SrO-ended tetragonal SrTiO3(001) after HBr adsorption at 5.0 per nm² on the bare surface, 1.21 nm² cell
functional: r2SCAN+rVV10
remark: a rebuilt layer, which a real surface needn't reach; from a provisional projection
mean pre-modification ICOHP of the unbroken back bonds to O for a lifted surface Sr atom that binds 4 added Br: -0.74 eV
post-modification average ICOHP of the intact back-bonds to O from a raised surface Sr coordinated to 4 added Br: -1.13 eV

pristine (111) facet of Ni, ordered monolayer of the alcohol C4H10O (R-OH → RO* + ½ H2, R = butyl), 4.81 molecules per nm², 1 per cell
functional: optB88-vdW on rev-vdW-DF2 geometries
remark: this kind of calculation missed its lab check; such changes were mostly too negative; noisy by about 0.05 eV
change in work function after coating (Δφ): -2.18 eV

theta-aluminum(III) oxide, vacancy on the O sublattice (V(O)), on the O site with 3 Al neighbours at a mean 1.79 Å, net spin 0 μB at charge 0 and 1 μB at charge -1
functional: HSE06
(0/-) defect level above the top of the valence band: 6.51 eV
(0/-) defect level below the bottom of the conduction band: 0.07 eV

baddeleyite (zirconium(IV) oxide), Fe in an interstitial position (Fe(i)), in the lowest form on its migration path
functional: PBEsol
remark: a rival form or path lies close; not checked against measurements
V_rel (q = +3, E_F = VBM): 5.1 Å³
relaxation volume for q = +3, E_F at the CBM: 7.9 Å³